Compound & Symmetry & System & Theory & Remark & Result & expt. \\
\hline
Mg2Si2PSbAs2 & C2 & +1.5% biaxial strain in the (001) plane & vdW-DF3-opt1 & - & theoretical band gap E$_{g}$ 1.0 eV & - \\
MgRuAgSi & F$\bar{4}$3m & - & PBEsol+DMFT & - & largest lasting magnetic moment of any d shell in the paramagnetic regime 0.127 μB; largest unscreened (instantaneous) d-shell local moment 1.377 μB; quasi-particle mass in units of the bare band mass 1.142 & - \\
ZnSn$_{3}$O$_{4}$ & Pmm2 & - & TASK & - & orientationally averaged effective hole mass (harmonic average) 0.592 mₑ & - \\
Cd$_{3}$TiRh$_{4}$ & P4/mmm & - & DFT-r2SCAN & without LO-TO splitting & highest-frequency Γ mode without LO–TO splitting 236 cm^-1 & - \\
ZrTe2 & R-3m & at 4.5 GPa & r2SCAN+D3(BJ) & - & volume per atom 28 Å3/atom & - \\
hexagonal BN & - & under uniaxial strain of +1.5% in the [1$\bar{1}$00] direction & G0W0+BSE & - & electron–hole binding energy of the lowest direct excitonic state 0.832 eV; first bright exciton energy E$_{X}$ 5.704 eV; refractive index at 589 nm including excitonic effects 2.119 & unstrained BN (hBN, P63/mmc): exciton binding energy 149 meV (single crystal, optical absorption and cathodoluminescence); unstrained BN (hexagonal, P63/mmc): refractive index 1.8 \\
NaCuC$_{2}$ & P4/mmm & (110)-plane biaxial strain: +2% & r2SCAN+D4 & without LO-TO splitting & highest-frequency Γ mode without LO–TO splitting 1947 cm^-1 & - \\
In$_{3}$As$_{2}$ & P$\bar{3}$m1 & - & r2SCAN+SOC & - & ΔE$_{f}$ -0.1 eV atom⁻¹ & - \\
MgLa$_{2}$ZrO & P4/mmm & - & DFT-r2SCAN & - & volume per atom 24 Å3/atom & - \\
Rb$_{2}$Na$_{2}$HgP$_{2}$ & R$\bar{3}$m & - & LDA (VWN) & - & theoretical direct band gap 0.666 eV & - \\
Ga$_{6}$AlP$_{3}$As$_{4}$ & R3m & - & HISS & - & theoretical direct band gap 2.130 eV & - \\
Ru$_{3}$Zn & Pmmm & - & DFT-PBEsol & - & DOS within ~0.2 eV of E$_{F}$ 0.948 states/eV per atom; average band velocity magnitude at E$_{F}$ 4.053 10⁵ m/s; Hill shear modulus 125.2 GPa; E$_{Hill}$ 326.3 GPa; directionally averaged bare plasma frequency 6.281 eV; orientationally averaged ρλ figure of merit 6.274 10⁻¹⁶ Ω m² & - \\
NiCu$_{2}$Pt & P4/mmm & - & DFT (LDA) & - & volume per atom 12 Å3/atom & - \\
GaAl$_{5}$SbAs$_{5}$ & P3m1 & - & DFT-PBEsol & - & minimum optical phonon frequency ω$_{min}$ at the Γ point (imaginary modes negative) 36.91 cm^-1 & - \\
ordered Zn$_{0.5}$Hg$_{0.5}$S & P3m1 & - & PBEsol+U+D4 & without LO-TO splitting & highest-frequency Γ mode without LO–TO splitting 341 cm^-1 & - \\
ordered PbSe$_{0.6}$Te$_{0.4}$ & Immm & under 1 GPa pressure & DFT-r2SCAN & without LO-TO splitting & highest-frequency Γ mode without LO–TO splitting 142 cm^-1 & - \\
ordered W$_{0.375}$Mo$_{0.625}$ & C2 & - & EAM (force field) & - & B$_{0}$ 299 GPa & - \\
ordered Na$_{0.5}$Li$_{0.5}$CaSb$_{0.25}$As$_{0.25}$P$_{0.5}$ & Pm & - & DFT (LDA) & doubtful: it includes the strain energy of another functional's geometry & ΔE$_{f}$ -0.9 eV atom⁻¹ & - \\
GaAs & C2/m & - & DFT-PBEsol & - & highest Gamma-point phonon wavenumber of the calculated cell 271.6 cm^-1 & - \\
YAu2As2 & P-3m1 & - & AM05 & - & volume per atom 21 Å3/atom & - \\
Mg2HgZn3S6 & P3m1 & - & HSEsol & - & CBM effective mass 0.21 mₑ & - \\
Zr$_{4}$SiC$_{2}$S & P$\bar{6}$m2 & - & rSCAN & - & DOS within ~0.2 eV of E$_{F}$ 0.355 states/eV per atom & - \\
ZnGeO$_{3}$ & Amm2 & - & DFT-PBEsol & - & volume per atom 14 Å3/atom & - \\
Ba$_{2}$CaSr$_{3}$F$_{6}$ & C2/m & - & DFT-r2SCAN & - & volume per atom 26 Å3/atom & - \\
ordered Al$_{0.5}$Ga$_{1.5}$CO & Fmm2 & - & MS2 & - & theoretical band gap E$_{g}$ 0.9 eV & - \\
CsNa$_{2}$LaI$_{6}$ & R3 & - & DFT-r2SCAN & - & lattice parameter a 8.337 Å; length of lattice vector c 22.80 Å; theoretical density 3.918 g/cm^3; ⟨d$_{NN}$⟩ 3.256 Å & - \\
Al$_{7}$P$_{2}$As$_{3}$Sb$_{2}$ & R3m & (10$\bar{1}$0)-plane biaxial strain: +1.5% & DFT-PBEsol & - & volume per atom 24 Å3/atom & - \\
Cu$_{5}$InF$_{8}$ & I$\bar{4}$ & - & BLYP & doubtful: it includes the strain energy of another functional's geometry & ΔE$_{f}$ -1.5 eV atom⁻¹ & - \\
RbZnP & P4/nmm & - & TASK & doubtful & orientationally averaged effective hole mass (harmonic average) 0.552 mₑ & - \\
TaCo$_{2}$Ru & P4/mmm & - & SevenNet-0 (machine-learned potential) & - & volume per atom 13 Å3/atom & - \\
Ti4CN2 & I4/mmm & - & r2SCAN+SOC & - & ΔE$_{f}$ -1.5 eV atom⁻¹ & - \\
LuAu4In & Cmmm & - & WC & - & DOS within ~0.2 eV of E$_{F}$ 0.332 states/eV per atom & - \\